Simulation summary

| crystal | system | method | remark | result |
|---|---|---|---|---|
| anatase polymorph of TiO2 | epitaxial (101) film at +0.5% misfit strain, C2/m symmetry, axes referred to the undistorted anatase cell | PBEsol on r2SCAN+rVV10 geometries | not checked against measurements | ⟨Z*aa⟩ of Ti 6.61 e; average Z*bb(Ti) 6.50 e; mean Ti Born charge Z* parallel to the c axis 5.73 e; ⟨Z*aa⟩ of O -3.30 e; average Z*bb(O) -3.25 e; mean O Born charge Z* parallel to the c axis -2.87 e |
| anatase TiO2 | (001) film strained 50% of the way to the lattice of SrRuO3, space group I41/amd, the ideal anatase cell's axes a ≤ b | PBEsol on r2SCAN+rVV10 geometries | not checked against measurements | ⟨Z*aa⟩ of Ti 6.50 e; average Z*bb(Ti) 6.50 e; mean Ti Born charge Z* parallel to the c axis 5.87 e; ⟨Z*aa⟩ of O -3.25 e; average Z*bb(O) -3.25 e; mean O Born charge Z* parallel to the c axis -2.93 e |
| perovskite CaTiO3 with 2 Sc for Ti and 1 O vacancy in 8 formula units | lowest arrangement found, stress-free, space group P1, pseudocubic axes a ≤ b ≤ c | PBEsol on r2SCAN+rVV10 geometries | not checked against measurements | ⟨Z*aa⟩ of Ti 6.02 e; average Z*bb(Ti) 6.09 e; mean Ti Born charge Z* parallel to the c axis 5.12 e; ⟨Z*aa⟩ of O -2.82 e; average Z*bb(O) -2.83 e; mean O Born charge Z* parallel to the c axis -2.64 e |
| rutile TiO2 with 1 Zr for Ti in 8 formula units | (110) film clamped to the lattice of RuO2, space group P1, the ideal rutile cell's axes a ≤ b | PBEsol on r2SCAN+rVV10 geometries | not checked against measurements; functionals give different space groups; for one orientation of the dopants | ⟨Z*aa⟩ of Ti 6.33 e; average Z*bb(Ti) 6.32 e; mean Ti Born charge Z* parallel to the c axis 7.30 e; ⟨Z*aa⟩ of Zr 6.03 e; average Z*bb(Zr) 6.04 e; mean Zr Born charge Z* parallel to the c axis 6.88 e |